niobium metal (space group Pm$\bar{3}$n)
functional: the RPA on formation and cohesion (on r2SCAN's orbitals)
ΔE$_{f}$^RPA: 0.08 eV per atom
E$_{coh}$ (RPA): 6.88 eV per atom
expt.: Nb (Im-3m): cohesive energy 7.47 eV per atom (sublimation energy)

BiLiRaTe$_{3}$ (space group Cmcm)
functional: r2SCAN+rVV10
B$_{0}$: 35 GPa

La16Ni7VO24F16 (space group P1)
functional: r2SCAN+U
B$_{0}$: 101 GPa

vanadium dioxyfluoride (space group Cc)
functional: r2SCAN+rVV10
elastic shear modulus: 50 GPa
modulus of elasticity in tension: 106 GPa

Co3Ni2Pd (space group C2/m)
functional: DFT (r2SCAN)
ρ$_{calc}$: 9.70 g/cm³
ΔE vs. competing phases: 68 meV/atom
cohesive energy of the solid: 4.55 eV per atom
density of states at the Fermi energy: 0.83 per eV per atom

BeCdTe$_{2}$ (space group Pna2$_{1}$), carriers: holes
functional: HSE06 with spin-orbit coupling where it matters, averaged at 300 K, over all directions
avg. m$_{h}$* at the HSE06 level: 0.47 m_0

Ni$_{8}$P$_{24}$Sn (space group Pm$\bar{3}$)
functional: DFT (r2SCAN)
ρ$_{calc}$: 4.57 g/cm³
ΔE vs. competing phases: 62 meV/atom
cohesive energy of the solid: 3.95 eV per atom
density of states at the Fermi energy: 0.58 per eV per atom

ThPdSn (space group F-43m), (310) surface
functional: DFT (r2SCAN)
surface energy γ: 1.39 J/m²